| formula | space group | functional | remark | result |
|---|---|---|---|---|
| KCu$_{2}$NbS$_{4}$ | Ama2 | r2SCAN meta-GGA | signs depend on the cell's orientation | d$_{31}$ (SHG) 8.53 pm/V; d$_{32}$ (SHG) -6.97 pm/V; d$_{33}$ (SHG) -2.53 pm/V |
| LiH$_{2}$AsO$_{4}$ | Pna2$_{1}$ | r2SCAN meta-GGA | signs depend on the cell's orientation | d$_{33}$ (SHG) 0.98 pm/V; d$_{31}$ (SHG) -0.25 pm/V; d$_{32}$ (SHG) -0.01 pm/V |
| wurtzite MgTe | - | r2SCAN meta-GGA | signs depend on the cell's orientation | d$_{33}$ (SHG) 9.35 pm/V; d$_{31}$ (SHG) -4.90 pm/V |
| Mg$_{4}$B$_{6}$O$_{12}$S | I$\bar{4}$3m | r2SCAN meta-GGA | signs depend on the cell's orientation | d$_{14}$ (SHG) 0.94 pm/V |